Calculated properties

a-In–Ga–Zn–O with cation ratio In:Ga:Zn = 5:1:3, O atom (of a hydroxyl; neighbours Ga at 1.84 Å (which has 4 O), Zn at 2.14 Å (5 O), In at 2.28 Å (4 O); H at 1.026 Å; 1.03 Å from the defect) at interstitial H (charge -1; as a hydroxyl; nearest metals Ga at 2.4 Å, Ga at 2.6 Å, Zn at 2.6 Å, In at 2.7 Å and In at 2.8 Å) by LAK on r²SCAN geometries (remark: such values missed their lab check; a learned potential made the glass; it may ionize in a larger cell; metals trap two of the electrons, and in HSE06 such forms are almost never as stable as charge +1; includes a lasting rearrangement of the glass) → ¹⁷O quadrupole coupling C_Q (eQV_zz/h) -4.60 MHz, EFG tensor asymmetry 0.40
N on O's site in amorphous In-Zn oxide (In:Zn = 1:5), at an O site originally bonded to Zn at 2.02 Å, Zn at 2.04 Å, Zn at 2.05 Å, In at 2.30 Å by HSE06 (remark: a learned potential made the glass; not checked against measurements, and a related check on crystals missed; one site in one model) → energy change on filling the oxygen vacancy from ½N2 (charge 0 before and -1 after, Fermi level at the conduction band edge, negative if favourable) 0.08 eV, energy change on filling the oxygen vacancy from ½N2 (charge +2 before and -1 after, Fermi level at the conduction band edge, negative if favourable) 0.26 eV
a-InGaZnO4 (cooling rate 270 K/ps), O atom (bonded to 4 Zn; 3.91 Å from the defect) at interstitial H (charge +1; as a hydroxyl; nearest metals Zn at 2.4 Å, In at 2.6 Å, Ga at 2.6 Å, In at 2.8 Å and In at 2.9 Å) by r²SCAN (remark: such values missed their lab check; a learned potential made the glass) → ¹⁷O quadrupole coupling C_Q (eQV_zz/h) 2.44 MHz, EFG tensor asymmetry 0.68
the reaction N2H4* + Cl* → NH2NH* + HCl* on Mo(110) by rev-vdW-DF2 (remark: not checked against measurements) → reaction energy E_rxn, non-interacting separate adsorbates 1.23 eV
β-Si3N4, tin substituting for silicon, charge -1, spin 1/2, about Cs symmetry, nucleus: Si with 4 N at 1.68 to 1.76 Å, 3.07 Å from the atom with the most spin, mean of 2 alike by PBEsol on HSE06 geometries (remark: this charge is never the stable one; the isotropic part lacks core polarization) → Fermi-contact hyperfine coupling a for silicon-29 6.18 MHz, anisotropic ²⁹Si hyperfine constant b (A∥ = a + 2b) -0.58 MHz
P63mc ZnO containing 1.2×10²¹ cm⁻³ of Sc_Zn substitutional defects (2.78% of Zn sites), periodic arrangement of neutral dopant atoms, cell size and shape as in the undoped r2SCAN bulk by r²SCAN (remark: the same calculation in HSE06 missed its lab check) → spin-orbit correction to the optical effective mass m*_opt in a rigid-band model of the pristine host at equal electron density 0.0 %
methylated a-SiO2 (SiOCH model) with 2.8 Si-CH3 and 1.4 OH per nm², reaction [C4H10O3Si]H* + RuO4 → [C4H10O3Si]ORuO2(OH)* at a full inhibitor layer of butyltrihydroxysilane (bound by Si(nBu)(OH)3 → SiC4H11O3* + H*; 2.8 per nm²), A = 1.45 nm² per cell by rev-vdW-DF2//r²SCAN+rVV10 (remark: not checked against measurements; one patch of a glass that a learned potential made; the slab may have a lower form) → final-state energy with products adsorbed, relative to reactants at infinite separation -0.79 eV
Ca2Cu6P5 (I4/mmm), cell and coordinates from the r²SCAN meta-GGA by r²SCAN + Boltzmann transport with a constant mean free path (remark: this method missed its lab check) → ordinary Hall coefficient R0 at 295 K in a weak field parallel to a (negative for electron-like carriers) 12.6 ×10⁻¹⁰ m³/C, normal Hall coefficient at 295 K in a weak magnetic field parallel to c (negative for n-type conduction) 0.120 ×10⁻¹⁰ m³/C, directionally averaged low-field Hall coefficient R0 at T = 295 K 8.42 ×10⁻¹⁰ m³/C